Crystal; Symmetry; System; Theory; Remark; Result; expt.
WMoS₃Te; -; nanosheet; WC; doubtful; VBM depth below vacuum 5.87 eV; -
copper(I) perrhenate; I4₁cd, #110; -; HSE; doubtful; direction-averaged hole mass mh (harmonic mean) 7.524 mₑ; -
SrCaPd8Sn4; I422; -; r²SCAN; -; near-Fermi-level density of states (DOS, window half-width ≈ 0.4 eV) 0.392 states/eV per atom; -
ordered GeSe₀.₂₅Te₀.₇₅; Pmc2₁, #26; under biaxial strain of +3% in the (001) plane; r2SCAN+rVV10; -; "length of lattice vector a 8.498 Å; cell parameter along the b axis 4.376 Å; lattice parameter c 12.03 Å; density ρ 5.587 g/cm3; average distance from each atom to its closest neighbor 2.696 Å; smallest first-neighbour distance of selenium 2.556 Å"; -
Mg₄SiGeO₈; F4̄3m, #216; -; GGA-PBEsol; -; volume 9.7 A^3/atom; -
Nb₄SiC₅; R3m, #160; -; SevenNet-0 (machine-learned potential); doubtful: it includes the strain energy of another functional's geometry; formation energy 0.34 eV atom⁻¹; -
lithium tantalate; Pnma, #62; -; GGA-PBEsol; -; "length of lattice vector a 5.072 Å; cell parameter along the b axis 8.534 Å; lattice parameter c 4.693 Å; density ρ 7.712 g/cm3; average distance from each atom to its closest neighbor 1.927 Å"; LiTaO3 (trigonal, R3c): density 7.45 g/cm³ (single crystal, 298 K)
Na₂ZnSnSSe₃; Cm, #8; -; GGA-PBEsol; without LO-TO splitting; maximum zone-center phonon frequency (no LO-TO splitting) 299 1/cm; -
Ba2SnZr3O9; P4/mmm; -; r²SCAN; -; "density ρ 6.112 g/cm3; average distance from each atom to its closest neighbor 2.261 Å; length of lattice vector a 4.189 Å; lattice parameter c 12.56 Å; average distance from the Ba site to its 12 nearest neighbors 2.968 Å"; -
Hf₂TiVO₈ (hafnium titanium vanadium oxide); C2/m, #12; -; GGA-PBEsol; -; magnetization M 0.08 μB/atom; -
Ni₆AlSe₂ (nickel aluminum selenide); I4mm, #107; -; MS1; doubtful: the average over energy may be far from the value at the Fermi level itself, and can even change the other way; near-Fermi-level density of states (DOS, window half-width ≈ 0.2 eV) 0.586 states/eV per atom; -
Cu₃IrAl₈ intermetallic; Pm3̄m, #221; -; r²SCAN; -; "near-Fermi-level density of states (DOS, window half-width ≈ 0.4 eV) 0.379 states/eV per atom; G_VRH 52.96 GPa; Young's modulus (Voigt–Reuss–Hill average) 137.4 GPa; second-order elastic constant C11 166.5 GPa; second-order elastic constant C12 86.46 GPa; second-order elastic constant C44 63.90 GPa"; -